[r2SCAN+rVV10] RbLiTiCl₆ (space group P312): atomic volume = 27.9 A^3/atom
[r²SCAN] SrCoAgGe (space group P4/nmm): atomic volume = 21.8 A^3/atom
[r2SCAN+rVV10] Rb2LiGaCl6 (space group P-3m1): atomic volume = 24.6 A^3/atom
[r²SCAN] SrAu2Zn3 (space group C2/m): atomic volume = 20.6 A^3/atom
[r2SCAN+U] CaMgCrO₄F (space group C2/c): atomic volume = 12.2 A^3/atom
[r²SCAN] HfCoB₄ (space group Pbam): atomic volume = 8.6 A^3/atom
[r²SCAN] Mg₄Pt (space group Pbam): atomic volume = 20.7 A^3/atom
[r2SCAN+rVV10] CsTlAgCl₃ (space group P2₁/m): atomic volume = 34.3 A^3/atom
[r²SCAN] Rb₄NpPu₃O₁₂ (space group Immm): atomic volume = 16.2 A^3/atom
[r²SCAN] Ba2MgZn4In3 (space group P-4m2): atomic volume = 25.6 A^3/atom
[r²SCAN] YMnRuGe₂ (space group I-4m2): atomic volume = 17.4 A^3/atom
[r2SCAN+rVV10] C₄₆H₂₆Cl₆ (space group P-1): atomic volume = 11.1 A^3/atom